{"compound": "Bi₂Ca₂SSr₂", "space_group": "#139", "method": "HSE12", "mean electron effective mass [electron masses]": 0.10}